Calculated properties

| crystal | symmetry | case | method | ΔE vs. the undeformed cell [meV/atom] | mean biaxial stress (tension positive) [GPa] |
|---|---|---|---|---|---|
| CdCl2 | R-3m | -1.2% biaxial strain in the (0001) plane | PBE+D3(BJ) | 1.877 | -0.814 |
| trigonal ordered AlP₀.₅As₀.₅ | P3m1 | ε_biax = +1.2% in the (0001) plane | GFN1-xTB (tight binding) | 2.822 | 1.732 |